Computed values

r2SCAN+rVV10 shifted to the HSE06 gap gives Cs2PbI4 (space group C2/m) an onset of direct absorption at 1 per μm of 3.34 eV, a calculated onset above band gap of 0.19 eV, an onset of direct absorption at 10 per μm of 4.01 eV, a direct absorption at 589 nm of 0.00 per μm and an efficiency of an ideal solar cell 0.5 μm thick by direct absorption of 1.8 %.

DFT (r2SCAN) predicts that La2YMgCo (space group P4/mmm, tetragonal) has an electrons per atom (filled shells, La 5d) of 2.5, a band centre from the Fermi level (filled shells, La 5d) of -1.65 eV, an electrons per atom (filled shells, La 4f) of 0.2, a band centre from the Fermi level (filled shells, La 4f) of -1.32 eV, an electrons per atom (filled shells, Y 4d) of 1.9 and a band centre from the Fermi level (filled shells, Y 4d) of -1.28 eV.

DFT (r2SCAN) gives Rb6Si10O23 (space group Amm2, orthorhombic) an elastic constant (C44) of 23.0 GPa, an elastic constant (C55) of 29.5 GPa and an elastic constant (C66) of 26.0 GPa.

r2SCAN+rVV10 gives C10H14F6N2O4V2 (space group P-1, triclinic) a quadrupole coupling size (V) of 4.93 MHz and a highest NQR line (V) of 1.04 MHz.

DFT (r2SCAN) gives Hf(AsO4)F (space group C2/m, monoclinic) an energy above hull of 0.0 meV/atom, a cohesive energy of 5.70 eV/atom, a density of 6.24 g/cm³ and a formation energy with spin-orbit coupling of -2.626 eV/atom.

r2SCAN+rVV10 gives C31H41ClCuN5O (space group P1, triclinic) a mean electron mass of 28.00 m_e.

DFT (r2SCAN) gives Sn2TaNbSe4 (space group P-6m2, hexagonal) a nearest neighbours (Nb–Se) of 2.59 Å, a nearest neighbours (Ta–Se) of 2.59 Å and a nearest neighbours (Sn–Se) of 2.91 Å.

r2SCAN shifted to the HSE06 gap + SOC gives CsPbScI6 (space group P312, trigonal) a refractive index at long wavelengths of 2.05, an electronic permittivity of 4.21, a refractive index at 589 nm of 2.20, a birefringence at long wavelengths of 0.095, a birefringence at 589 nm of 0.154 and a Abbe number of 8.1.

DFT (r2SCAN) predicts that Sc4Ni3Pt (space group R-3m, rhombohedral) has a mean Bader charge (Sc) of 1.54 e, a mean Bader charge (Ni) of -1.35 e and a mean Bader charge (Pt) of -2.11 e.

DFT (r2SCAN) gives Ni5Zn2As (space group I4/mmm, tetragonal) a colour CIELAB (L*) of 81, a colour CIELAB (a*) of 1, a colour CIELAB (b*) of 12 and a colour CIELAB (C*) of 12.

DFT (r2SCAN) gives Y3P2S (space group Immm, orthorhombic) a unscreened plasma energy of free electrons of 4.45 eV, a least unscreened plasma energy over polarisations of 4.37 eV, a lowest plasmon of 1.49 eV, a width of clear window above plasmon of 0.42 eV, a sunlight absorbed by an opaque piece of 57 % and a daylight through a 10 nm film of 63 %.

DFT (r2SCAN) gives Ba2ZrO3 (space group Immm) an elastic constant (C11) of 89.5 GPa, an elastic constant (C12) of 48.9 GPa, an elastic constant (C13) of 49.9 GPa, an elastic constant (C22) of 224 GPa, an elastic constant (C23) of 64.0 GPa and an elastic constant (C33) of 175 GPa.